First-principles data

Compound, Symmetry, Case, Functional, Remark, Result
polar orthorhombic (Pca21) ZrO2 with La on 6.25% of the cation sites and compensating vacancies on 1.56% of the O sites, -, "(001) film at +2% biaxial strain, one quasi-random Zr30La2O63 cell, lowest unconstrained path found for polarization reversal in 32 formula units", HSE06 on r2SCAN+rVV10 geometries, -, theoretical band gap (at the transition state) 5.03 eV
N_O near the a-SiO₂/a-InGaZnO₄ interface, -, "0.8 Å into the amorphous InGaZnO4 from interface 1, at a site bonded to 1 Ga + 1 In + 1 Si, Fermi level at the VBM of amorphous InGaZnO4, against N2 molecules and O2 molecules", HSE06 hybrid DFT, one site in one model; includes a wider rearrangement of the stack; not converged with the cell's size; not checked against measurements, formation energy (charge +3) -1.65 eV; formation energy (charge +2) 0.86 eV
interstitial O atom in the vicinity of the a-HfO₂/a-Al₂O₃ interface, -, "d = 1.7 Å from interface 1 into a-Al₂O₃, first shell: 2 Al / 1 Hf (charge +2), 3 Al (charge -2)", TASK, one site in one model; the glass itself may hold the carrier; the defect moves or rebonds away from this site; its depth differs with its charge; the same calculation in HSE06 missed its lab check, transition level above valence band of amorphous HfO2 (+2/+1) 0.39 eV; transition level above valence band of amorphous HfO2 (+1/0) 0.41 eV
Se-site-doped ZnSe (F-43m) with 6.9×10²⁰ Cl atoms per cm³ (3.12% of that sublattice), -, "neutral dopants arranged periodically, fixed undoped r2SCAN cell, without spin-orbit interaction", HSE06 on r2SCAN geometries, not checked against measurements; the sampled k-points may miss some valleys, Fermi level above the conduction band edge (undoped host with as many electrons in jellium) 1.217 eV
amorphous ternary oxide containing indium and zinc in a mole ratio of 1 to 2, -, "O atom (bonded to 3 In and 1 Zn; 3.41 Å from the defect) at an O vacancy (charge +2; the missing O was bonded to 2 In and 2 Zn; nearest metals Zn at 2.2 Å, Zn at 2.7 Å, In at 2.8 Å, In at 3.0 Å and Zn at 3.1 Å)", r2SCAN meta-GGA, such values missed their lab check; a learned potential made the glass, quadrupole coupling C_Q of ¹⁷O 2.22 MHz; field-gradient asymmetry η 0.64
solid In(C8H18PS2)3 (C8H18PS2 has SMILES CC(C)CP(=S)([S-])CC(C)C), -, R3̄ molecular crystal with 2 formula units in the primitive unit cell, PBE0-D4//rev-vdW-DF2, "the same calculation in rev-vdW-DF2 missed its lab check on differences between like compounds; melting and decomposition are ignored; this method overstates metal-organics' vapor pressures, on average over tenfold", log10 of the vapor pressure in Pa (25 °C) -10.8; log10 of the vapor pressure in Pa (275 °C) 3.1; log10 of the vapor pressure in Pa (325 °C) 4.5; log10 of the vapor pressure in Pa (375 °C) 5.6; sublimation temperature at a vapor pressure of 1 Torr 517 K
InAs, -, "Znᵢ defect, defect charge +2, carrier-phonon scattering not included", HSE06 (partly with r2SCAN force constants) + T-matrix and Boltzmann transport, the same calculation in r2SCAN missed its lab check on dopants that give free carriers; the defect's scattering is probably a little low, lattice thermal conductivity at 300 K (1e17 defects/cm³) 27.2 W/(m K); lattice thermal conductivity at 300 K (1e18 defects/cm³) 26.9 W/(m K); lattice thermal conductivity at 300 K (1e19 defects/cm³) 24.5 W/(m K); lattice thermal conductivity at 300 K (1e20 defects/cm³) 16.4 W/(m K); lattice thermal conductivity at 300 K (1e21 defects/cm³) 7.87 W/(m K)
In_Al near the a-Al₂O₃/a-In₃GaZn₂O₈ interface, -, "1.1 Å into the amorphous Al2O3 from interface 2, at a site bonded to 4 O, Fermi level at the VBM of amorphous In3GaZn2O8, against tetragonal In and fcc Al", HISS, one site in one model; a hybrid's energy for a metal is a doubtful reference; not checked against measurements, formation energy (charge 0) 3.84 eV
the reaction Co(iPr-dad)2* → Co(iPr-dad)* + iPr-dad* on Si-terminated CoSi2(111) precovered with 5.4 Cl per nm², -, "1.49 nm² cell, iPr-dad: 1,4-diisopropyl-1,4-diazabutadiene", r2SCAN+rVV10//rev-vdW-DF2, the same calculation in rev-vdW-DF2 missed its lab check on clean surfaces' barriers; DFT didn't follow the whole path; it binds differently on the clean surface, "energy of the transition state less that on the clean surface, both relative to the gas 0.99 eV"
reaction of SiHF(CH₃)₂ with HF to form SiHF₂CH₃ and CH₄ in the gas phase, -, -, ωB97M-V//ωB97X-D3(BJ), -, Eckart tunneling factor at the highest transition state (100 °C) 1.8; Eckart tunneling factor at the highest transition state (200 °C) 1.4; Eckart tunneling factor at the highest transition state (300 °C) 1.3; Eckart tunneling factor at the highest transition state (400 °C) 1.2
monoclinic ZrO2, P21/c, "interstitial Ta, in the lowest form on its migration path", r2SCAN meta-GGA, a rival form or path lies close; not checked against measurements, "relaxation volume (charge +2, Fermi level at the valence band top) 16.4 Å³; relaxation volume (charge +2, Fermi level at the conduction band bottom) 16.6 Å³"
bare (010) β-Ga₂O₃, -, "surface Ga atom (bonded to 3 O, and to Mo of the adsorbate; level with the adsorbate-free surface's top heavy atom) beside intact adsorbed Mo(CO)6, θ = 0.73 nm⁻²", r2SCAN+rVV10, "the surface is metastable, as it has a lower form", shortest bond length Ga-O 1.80 Å; longest bond length Ga-O 1.98 Å; bond length Ga-Mo (to the adsorbate) 2.73 Å